First-principles data

formula; system; functional; energy of the highest occupied orbital at an internuclear distance of 1 Å [eV]; energy of the highest occupied orbital at an internuclear distance of 1.1 Å [eV]; energy of the highest occupied orbital at an internuclear distance of 1.2 Å [eV]; energy of the highest occupied orbital at an internuclear distance of 1.3 Å [eV]; energy of the highest occupied orbital at an internuclear distance of 1.4 Å [eV]; energy of the highest occupied orbital at an internuclear distance of 1.5 Å [eV]
isolated F⁰–Br⁰ atom pair; lowest of the calculated electronic states; scalar-relativistic r²SCAN; -5.16; -5.47; -5.83; -6.23; -6.61; -6.97